Task: estimate the GW (G0W0@r2SCAN) result for NaNdO₂ [I4₁/amd] (start: r²SCAN) (remark: 4f levels left out).
Answer: computed band gap 5.61 eV

Task: estimate the HSE06+D3 result for Ca₂SBr₂ [P3̄m1].
Answer: net magnetic moment 0.00 μB per atom

Q: What does DFT-r2SCAN give for Ca3Sn2O7 [Cmc21]?
A: The density is 4.99 g/cm³, the energy above competing phases is 25 meV/atom and the cohesive energy is 5.33 eV/atom.

Q: What does r2SCAN+rVV10 give for SrSCl [Cmce]?
A: The computed band gap is 2.27 eV.

Task: estimate the DFT-r2SCAN result for a (112̄3)-oriented surface of Mn₃Co₃Ga₂ [R3m].
Answer: surface energy 2.19 J/m²

Q: What does DFT-r2SCAN give for kesterite Ag₂ZnSiSe₄?
A: The shear modulus is 16 GPa and the Young's modulus is 44 GPa.

Q: What does PBE0 give for pyrochlore Sc₂Ge₂O₇?
A: The formation energy is -2.65 eV per atom.

Task: estimate the Boltzmann equation in r2SCAN result for layered perovskite Ca₃Ti₂O₇.
Answer: share of the lattice thermal conductivity that is tunnelling between modes at 300 K by the Boltzmann equation in r2SCAN 31.96 %, ratio of the best direction's lattice thermal conductivity to the worst's at 300 K by the Boltzmann equation in r2SCAN 1.09, lattice thermal conductivity in its worst direction at 300 K by the Boltzmann equation in r2SCAN 3.32 W/(m K), mean width of the phonons, as a share of their frequency, at 300 K by the Boltzmann equation in r2SCAN 3.78 %, mean lattice thermal conductivity at 300 K by the Boltzmann equation in r2SCAN 3.50 W/(m K) and mean lattice thermal conductivity in r2SCAN at 300 K in grains of 20 nm 2.41 W/(m K)

Task: estimate the DFT-r2SCAN result for CaRh [Cmcm] (remark: the magnetic order is undecided).
Answer: largest atomic moment 0.28 μB, magnetisation 0.06 T, size of the spin polarisation at Fermi level 6 % and lead of parallel spins over the best other order -1 meV per magnetic atom

Task: estimate the r2SCAN+U result for NiIrO4 [Cmmm].
Answer: shear modulus 87 GPa and Young's modulus 226 GPa

Task: estimate the DFT-r2SCAN result for SrAlGe [P6̄m2].
Answer: formation energy -0.56 eV per atom

Q: What does DFT-r2SCAN give for ScNi₂ [Fd3̄m]?
A: The density is 6.71 g/cm³, the energy above competing phases is -65 meV/atom, the cohesive energy is 4.93 eV/atom and the states at Fermi level is 0.63 per eV per atom.